With DFT-r2SCAN, we obtain for nitrogen on the oxygen site near the SiO2/Si3N4 interface (5.2 Å from interface 2 in a-SiO2, coordinated by 2 Si) (remark: one site in one model; shallow levels aren't counted) a stable charge with the Fermi level at the VBM of amorphous Si3N4 of 0.00 e and a stable charge with the Fermi level at the CBM of amorphous Si3N4 of -1 e.